[r2SCAN meta-GGA] tetragonal Mg₄NiBi₂ (space group I4/mcm, #140): cell volume per atom = 22 Å³ per atom
[r²SCAN+rVV10 shifted to the HSE06 gap] Ag2CdSiTe2Se2 (space group Fmm2): calculated absorption onset energy minus bandgap = 0.37 eV, optical absorption edge at 10 μm⁻¹ (direct transitions only) = 2.51 eV, direct-transition absorption coefficient α(589 nm) = 7.4 per μm, theoretical maximum power conversion efficiency of a 0.5 μm thick solar cell from direct absorption = 22.8 %
[r²SCAN+rVV10] PtAu2F8 (space group P-1): density-of-states mass md* for holes = 14 mₑ, effective valence band density of states (300 K) = 1.2e+21 cm⁻³, energy separation between the two highest valence bands = 0.29 eV
[r²SCAN+rVV10] monoclinic Ba₂Ir (space group C2/m, #12): ⟨V_Bader⟩(Ba) = 40.9 Å^3, ⟨V_Bader⟩(Ir) = 36.9 Å^3
[r2SCAN meta-GGA] orthorhombic FeRu₆Al₅ (space group Cmmm, #65): 11 component of the elastic stiffness tensor in Voigt notation = 405 GPa, 12 component of the elastic stiffness tensor in Voigt notation = 112 GPa, 13 component of the elastic stiffness tensor in Voigt notation = 155 GPa, 22 component of the elastic stiffness tensor in Voigt notation = 403 GPa, 23 component of the elastic stiffness tensor in Voigt notation = 159 GPa, 33 component of the elastic stiffness tensor in Voigt notation = 359 GPa
[r²SCAN+rVV10] triclinic Li₂PbPuCl₈ (space group P-1, #2): shortest Li–Cl bond length = 2.32 Å, shortest Pu–Cl bond length = 2.57 Å, shortest Pb–Cl bond length = 2.82 Å
[r²SCAN+rVV10] rhombohedral AuZnBi (space group R-3m, #166): 5d-projected electron count per Au site in the occupied bands = 9.7, mean energy of the filled gold 5d states measured from the Fermi level = -5.04 eV, 3d-projected electron count per Zn site in the occupied bands = 10, mean energy of the filled zinc 3d states measured from the Fermi level = -7.38 eV, 6s-projected electron count per Bi site in the occupied bands = 1.9, mean energy of the filled bismuth 6s states measured from the Fermi level = -10.92 eV
[r2SCAN meta-GGA] orthorhombic Cu₅Au (space group Cmmm, #65): unscreened plasma energy of the conduction electrons = 8.15 eV, minimum unscreened ħω_p over polarizations = 7.95 eV, −ε1/ε2 at 633 nm = 1.1, absorptance averaged over the solar spectrum in the opaque limit = 21 %, T_vis of a 10 nm film = 39 %, hyperbolic spectral bandwidth Δ(ħω) = 0.00 eV
[r²SCAN+rVV10 shifted to the HSE06 gap] monoclinic Sr₂Ca₃Bi₄ (space group P2₁/c, #14): long-wavelength refractive index = 4.00, high-frequency relative permittivity = 16.0, optical constant n at 589 nm = 4.41, long-wavelength refractive-index anisotropy = 0.353, birefringence Δn at 589 nm = 0.428, optical absorption edge at 1 μm⁻¹ (direct transitions only) = 0.35 eV
[r2SCAN meta-GGA] rhombohedral Ba₆Tc₂ON₆ (space group R-3, #148): 5p-projected electron count per Ba site in the occupied bands = 5.9, mean energy of the filled barium 5p states measured from the Fermi level = -13.91 eV, 4d-projected electron count per Tc site in the occupied bands = 5.0, mean energy of the filled technetium 4d states measured from the Fermi level = -4.56 eV, 2p-projected electron count per O site in the occupied bands = 5.3, mean energy of the filled oxygen 2p states measured from the Fermi level = -3.80 eV
[r2SCAN meta-GGA] orthorhombic La₂PdZrS₅ (space group Cmc2₁, #36): Fermi-level density of states = 0.058 per eV per atom
[r2SCAN meta-GGA] tetragonal Y₅Pt₂As (space group I4/mcm, #140): lightness (L*) = 73, a* = 3, CIE b* = 11, CIELAB chroma C* = 12